Simulation summary

- beta-Ga2O3, Cd-on-Ga substitution, charge +1, spin 1, on the Ga site with 6 O at a mean 2.00 Å, about Cs symmetry, nucleus: Cd with 6 O at 2.06 to 2.20 Å, part of the defect, 2.17 Å from the atom with the most spin: DD-PBE0 on HSE06 geometries (remark: the isotropic part lacks core polarization) A_iso(¹¹¹Cd) 526 MHz, anisotropic ¹¹¹Cd hyperfine coupling constant b (A∥ = a + 2b) 9.48 MHz
- Ta4N3 (space group I4/mmm), H interstitial defect, H at its preferred site, with 6 Ta in its coordination shell: r2SCAN H LVM energy (lowest of 3 modes, fixed host) 54 meV, H LVM energy (middle of 3 modes, fixed host) 54 meV, energy of the highest of the three local vibrational modes of H in a frozen host lattice 147 meV
- SiClF2 adsorbed on Si/Ti-terminated Ti5Si3(0001): optB88-vdW//rev-vdW-DF2 (remark: the same calculation in rev-vdW-DF2 missed its lab check; the program warned about an electronic state) formation energy w.r.t. HF(g) + SiH4(g) + HCl(g) + H2(g) -5.42 eV
- H-decorated O vacancy near the SiO2/Si(001) interface in model 3, distance from interface 1 into the Si: 0.3 Å: r2SCAN (remark: one site in one model; not checked against measurements) energy released on trapping interstitial hydrogen from 8.3 Å inside the silicon (positive if bound, Fermi energy at the silicon valence band top) 1.12 eV, energy gained on trapping H from an interstitial site 8.3 Å deep in the Si with E_F at Si midgap 1.12 eV, E_b (relative to H_i at 8.3 Å depth in Si, E_F = E_C of Si, positive if bound) 1.14 eV
- initially bare Au(111), after adsorbing 13.7 F per nm², 0.87 nm² cell: r2SCAN+rVV10 (remark: a rebuilt layer, which a real surface needn't reach; from a provisional projection) mean ICOHP for F-Au pairs where the added F binds to 1 Au -2.86 eV, mean fluorine–gold bond order (ICOBI) for added fluorine bound to 1 Au 0.39
- Ti2CN (space group I41/amd), F trapped at a vacancy of N, F next to 6 Ti: r2SCAN shortest F-Ti interatomic distance 2.30 Å, F offset from the closest perfect-lattice N position (a vacancy) 0.00 Å
- aqueous Si-Br hydrolysis on post-halogen-etch Si (Si(SiH3)3-Br cluster) with H3O⁺ as the acid, 1 M etchant, 2 more waters treated explicitly, associative channel: ωB97M-V/SMD//B3LYP-D4 (remark: this method missed its lab check; rough, as its top isn't a saddle; probably too high, as the hydronium must stay beside the bond) gas-phase electronic term ΔE‡_gas of the Gibbs energy of activation at 25 °C 31.6 kJ mol⁻¹, implicit solvation term in ΔG‡ (25 °C) -17.5 kJ mol⁻¹, ΔZPVE term in ΔG‡ (25 °C) 11.0 kJ mol⁻¹, thermal enthalpy contribution to ΔG‡ at 25 °C 0.3 kJ mol⁻¹, −TΔS‡ at 25 °C 50.5 kJ mol⁻¹
- unsupported 3-cation-layer (010) slab cleaved from ferroelectric o-HfO2 (Pca21), bare slab, polar direction along c: LDA on r2SCAN+rVV10 geometries (remark: not checked against measurements; it may have no barrier to the lower form; only metastable) absolute electrostatic potential energy difference between the vacuum regions on either side of the slab 0.21 eV
- β-Si3N4(0001) surface with 6.0 NH2 and 6.0 NH groups per nm², C atom (in a molecule with no bond to the surface; bonded to O and 3 C; C-O 1.42 Å, C-C 1.53 Å) of intact adsorbed Hf(OtBu)4, θ = 0.67 nm⁻²: HSE06 ΔSCF on r2SCAN+rVV10 geometries (remark: its lab check passed, but had no case like this) E_B(C 1s) (adsorbate-free surface E_vac = 0, calibrated to one experimental line) 291.77 eV
- amorphous indium gallium oxide with an atomic In:Ga ratio of 3:1, O atom (bonded to 4 In; 2.71 Å from the defect) at interstitial H (charge +1; as a hydroxyl; nearest metals In at 2.4 Å, In at 2.4 Å, In at 2.8 Å, In at 2.9 Å and In at 2.9 Å): HSE06 on r2SCAN geometries (remark: such values missed their lab check; a learned potential made the glass) ¹⁷O quadrupolar coupling constant C_Q 1.57 MHz
- amorphous Al2O3 on amorphous InGaZn4O7, Zn atom (bonded to 4 O at 1.91 to 2.15 Å; 2.1 Å from the defect's centre; 0.1 Å into the amorphous Al2O3 from the interface) at an O vacancy (charge +2; 1.0 Å into the amorphous InGaZn4O7 from the interface) in a stack: HSE06 (remark: one small model of the interface; includes a wider rearrangement of the stack) q_Zn (IAO, ground state) 1.53 e
- AlAs, Ru interstitial defect, in the most stable geometry along its diffusion pathway: r2SCAN (remark: not checked against measurements) elastic dipole P at charge 0, with P_ij = P δ_ij (positive for expansion of the host) 2.9 eV